Crystal & Symmetry & System & Functional & Remark & Result \\
\hline
tetragonal Am$_2$O$_2$BrCl & P4mm & m/n superlattice, m = 1, n = 1 & TM & doubtful & density of electronic states g(E) within roughly 0.4 eV on either side of the Fermi level 1.298 states/eV per atom; spin polarisation of the electronic states near the Fermi level 100 % \\
rhombohedral TaWS$_4$ & R3m & m/n superlattice, m = 2, n = 2 & r2SCAN+D3(BJ) & - & density of electronic states g(E) within roughly 0.4 eV on either side of the Fermi level 0.319 states/eV per atom \\
orthorhombic LaYNi$_2$Au & Amm2 & m/n superlattice, m = 1, n = 1 & TM & - & density of electronic states g(E) within roughly 0.4 eV on either side of the Fermi level 0.770 states/eV per atom \\
Mo3Rh & Pm-3n & - & r2SCAN meta-GGA & - & density of electronic states g(E) within roughly 0.4 eV on either side of the Fermi level 1.140 states/eV per atom \\
cubic Y$_2$PdAg & Fm-3m & - & LDA (VWN) & - & density of electronic states g(E) within roughly 0.4 eV on either side of the Fermi level 0.738 states/eV per atom \\
VCuAl & P4/nmm & - & r2SCAN meta-GGA & - & density of electronic states g(E) within roughly 0.4 eV on either side of the Fermi level 0.531 states/eV per atom \\
tetragonal YInAl$_2$ & P4/mmm & - & DFT-LDA & - & density of electronic states g(E) within roughly 0.4 eV on either side of the Fermi level 0.371 states/eV per atom \\
cubic VCr$_2$ & Fd-3m & - & vdW-DF3-opt1 & - & density of electronic states g(E) within roughly 0.4 eV on either side of the Fermi level 1.243 states/eV per atom \\